Formula; Case; Method; Remark; ⁷¹Ga quadrupolar coupling constant C_Q [MHz]; η_Q
amorphous-phase Ga2O3; "Ga atom (with a share of the trapped electrons; neighbours O at 1.87 and 1.91 Å; H at 1.66 Å; nearest metal Ga at 2.41 Å; 1.66 Å from the defect) at an O vacancy holding one H (charge -1; as H on metal; the missing O was bonded to 4 Ga; nearest metals Ga at 1.9 Å, Ga at 2.1 Å, Ga at 2.2 Å, Ga at 2.3 Å and Ga at 3.2 Å)"; DFT (r2SCAN); "such values missed their lab check; a learned potential made the glass; metals trap two of the electrons, and in HSE06 such forms are almost never as stable as charge +1"; -20.6; 0.84